Computed values

Task: estimate the r²SCAN result for a neutral In vacancy in D023 Pd3In (In-rich) (remark: ends as Pd on In's site, 5.0 Å from a vacancy of Pd).
Answer: defect formation enthalpy ΔH_f 3.23 eV

Q: What does r²SCAN give for a neutral Si vacancy in BaSnSi3O9 (space group P-6c2) (Si-rich)?
A: The defect formation enthalpy ΔH_f is 13.17 eV.

Q: What does r²SCAN give for a neutral Zn vacancy in tetragonal Pd5ZnSe (palladium zinc selenide) (space group P4/mmm) (Zn-rich) (remark: ends as Pd on Zn's site beside a vacancy of Pd)?
A: The defect formation enthalpy ΔH_f is 2.75 eV.

Task: estimate the r²SCAN result for a neutral Gd vacancy in Gd2Zn(SO4)2(TeO3)2 (space group P-1) (Gd-rich) (remark: ends as Zn on Gd's site beside a vacancy of Zn).
Answer: defect formation enthalpy ΔH_f 15.11 eV

Q: What does r²SCAN give for a neutral Si vacancy in tetragonal Ag6SiO4(SO4) (space group I41/amd) (Si-rich) (remark: ends as Ag on Si's site, 4.2 Å from a vacancy of Ag)?
A: The defect formation enthalpy ΔH_f is 11.45 eV.

Task: estimate the r²SCAN result for a neutral Sb vacancy in cubic Ru9Zn7Sb8 (ruthenium zinc antimonide) (space group Fm-3m) (site 8c at 0.25 0.25 0.25, Sb-rich) (remark: ends as Ru on Sb's site, 4.9 Å from a vacancy of Ru).
Answer: defect formation enthalpy ΔH_f 1.96 eV

Task: estimate the r2SCAN+rVV10 result for a neutral In vacancy in trigonal InGeS3 (space group P-31m) (In-rich) (remark: ends as another defect, in which one Ge atom has moved into the empty site).
Answer: defect formation enthalpy ΔH_f 3.72 eV

Task: estimate the r²SCAN result for a neutral Si vacancy in Ba3Si2B6O16 (space group P-1) (Si-rich) (remark: ends as another defect, in which one B atom has moved into the empty site).
Answer: defect formation enthalpy ΔH_f 11.51 eV

Task: estimate the r²SCAN result for a neutral Y vacancy in rhombohedral Sr6YAl(BO3)6 (space group R-3) (Y-rich).
Answer: defect formation enthalpy ΔH_f 14.29 eV

Task: estimate the r2SCAN+rVV10 result for a neutral In vacancy in cubic InP (space group F-43m) (In-rich) (remark: ends as P on In's site beside a vacancy of P).
Answer: defect formation enthalpy ΔH_f 3.99 eV

Q: What does r²SCAN give for a neutral C vacancy in 6H-SiC (space group P63mc) (site 2b at 1/3 2/3 0.04, C-rich)?
A: The defect formation enthalpy ΔH_f is 4.93 eV.

Q: What does r²SCAN give for a neutral Pd vacancy in Mg2RhPd (space group Fm-3m) (Pd-rich) (remark: ends as Rh on Pd's site beside a vacancy of Rh)?
A: The defect formation enthalpy ΔH_f is 1.60 eV.